Simulation summary

At the DFT-r2SCAN level, P on N's site next to interstitial N in wurtzite GaN (P63mc) (charge 0, Cs symmetry, atom: the defect's N, with 1 P and 3 Ga as neighbours) shows an on-site force constant (stiffest axis, with all other atoms held) of 37.3 eV/Å², an on-site force constant (middle axis, with all other atoms held) of 26.6 eV/Å² and an on-site force constant (softest axis, with all other atoms held) of 7.82 eV/Å².

According to DFT-r2SCAN, a N-on-Se substitution adjacent to a Li-on-Zn substitution in ZnSe (charge -1, C3v symmetry, atom: the defect's Li, with 1 N and 3 Se as neighbours) (remark: the cell may be too small) has an on-site force constant (stiffest axis, with all other atoms held) of 2.64 eV/Å², an on-site force constant (middle axis, with all other atoms held) of 2.59 eV/Å² and an on-site force constant (softest axis, with all other atoms held) of 0.99 eV/Å².

At the DFT-r2SCAN level, a Ge vacancy adjacent to a substitutional C impurity in Ge (at the measured lattice, charge -3, C3v symmetry, atom: the defect's C, with 3 Ge as neighbours) (remark: a nearby empty level may soften the modes too much) shows an on-site force constant (stiffest axis, with all other atoms held) of 16.6 eV/Å², an on-site force constant (middle axis, with all other atoms held) of 16.5 eV/Å² and an on-site force constant (softest axis, with all other atoms held) of 3.21 eV/Å².